Computed values

Calculations on K2TiSi6O15 in P-1 with DFT (r2SCAN) yield a highest polar longitudinal frequency of 1218 cm-1.
With r²SCAN+U and HSE06, we obtain for tetragonal Rb2Na4Co2O5 in P4_2/mnm, no. 136 a highest polar longitudinal frequency of 716 cm-1.
With r²SCAN+U and HSE06, we obtain for Ni2PtF8 in C2/m a highest polar longitudinal frequency of 654 cm-1.
Calculations on trigonal Rb2ZrF6 in P-3m1, no. 164 with DFT (r2SCAN) yield a highest polar longitudinal frequency of 582 cm-1.
With DFT (r2SCAN), we obtain for orthorhombic perovskite SrZrO3 in Pnma, no. 62 a highest polar longitudinal frequency of 708 cm-1.
Calculations on CsK2AuO2 in Pnma with DFT (r2SCAN) yield a highest polar longitudinal frequency of 612 cm-1.
Calculations on NiMn5O12 in C2/m with r²SCAN+U+rVV10 and HSE06 yield a highest polar longitudinal frequency of 717 cm-1.
With DFT (r2SCAN), we obtain for orthorhombic CsBeAsO4 in Pna2_1, no. 33 a highest polar longitudinal frequency of 1030 cm-1.
With r²SCAN+U and HSE06, we obtain for monoclinic MgMnF4 in C2/c, no. 15 a highest polar longitudinal frequency of 581 cm-1.
Calculations on rhombohedral GeSe in R3m, no. 160 with DFT (r2SCAN) yield a highest polar longitudinal frequency of 211 cm-1.
Calculations on rhombohedral AgCrSe2 in R3m, no. 160 with r²SCAN and PBEsol+U yield a highest polar longitudinal frequency of 288 cm-1.
Calculations on monoclinic SrCuCrS3 in P2_1/m, no. 11 with r²SCAN and HSE06 yield a highest polar longitudinal frequency of 346 cm-1.
With r²SCAN and HSE06, we obtain for CuZnW2O8 in P1 a highest polar longitudinal frequency of 937 cm-1.
Calculations on monoclinic InGaCrF6 in C2, no. 5 with r²SCAN+U and HSE06 yield a highest polar longitudinal frequency of 550 cm-1.
Calculations on monoclinic AgInW2O8 in P2/c, no. 13 with DFT (r2SCAN) yield a highest polar longitudinal frequency of 947 cm-1.
Calculations on orthorhombic Ag3PS4 in Pmn2_1, no. 31 with DFT (r2SCAN) yield a highest polar longitudinal frequency of 539 cm-1.
With r²SCAN+U and HSE06, we obtain for CaFeO2 in P-421m a highest polar longitudinal frequency of 666 cm-1.
Calculations on orthorhombic BaTa2O6 in Pbam, no. 55 with DFT (r2SCAN) yield a highest polar longitudinal frequency of 851 cm-1.
Calculations on tetragonal Al2SeS2 in I4_1md, no. 109 with r²SCAN and r²SCAN+rVV10 yield a highest polar longitudinal frequency of 528 cm-1.
Calculations on tetragonal AgCu2AsS4 in I-42m, no. 121 with DFT (r2SCAN) yield a highest polar longitudinal frequency of 357 cm-1.
Calculations on orthorhombic In4Te3 in Pnnm, no. 58 with r²SCAN and r²SCAN+rVV10 yield a highest polar longitudinal frequency of 205 cm-1.
With DFT (r2SCAN), we obtain for HfZrO4 in P-4m2 a highest polar longitudinal frequency of 735 cm-1.
Calculations on triclinic Ho2Zn(SO4)2(TeO3)2 in P-1, no. 2 with DFT (r2SCAN) yield a highest polar longitudinal frequency of 1229 cm-1.
Calculations on orthorhombic InPO4 in Pnma, no. 62 with DFT (r2SCAN) yield a highest polar longitudinal frequency of 1193 cm-1.
With r²SCAN and HSE06, we obtain for cubic BaGd2O4 in Fd-3m, no. 227 a highest polar longitudinal frequency of 531 cm-1.
Calculations on monoclinic ordered Mg0.5Cd0.5Se in Cm, no. 8 with r²SCAN and r²SCAN+rVV10 yield a highest polar longitudinal frequency of 320 cm-1.
Calculations on orthorhombic Cu2MgF6 in Pnnm, no. 58 with r²SCAN and HSE06 yield a highest polar longitudinal frequency of 629 cm-1.
With DFT (r2SCAN), we obtain for tetragonal Y2Ti2O5S2 in I4/mmm, no. 139 a highest polar longitudinal frequency of 1027 cm-1.
Calculations on trigonal WMo2Te4Se2 in P3m1, no. 156 with r²SCAN and r²SCAN+rVV10 yield a highest polar longitudinal frequency of 296 cm-1.
Calculations on monoclinic CaAl2O4 in P2_1/m, no. 11 with DFT (r2SCAN) yield a highest polar longitudinal frequency of 843 cm-1.
With r²SCAN+rVV10 and PBEsol+U, we obtain for AgVP2S6 in P2/c a highest polar longitudinal frequency of 653 cm-1.
Calculations on tetragonal Hg2Cd3SeS4 in I-4m2, no. 119 with r²SCAN and r²SCAN+rVV10 yield a highest polar longitudinal frequency of 288 cm-1.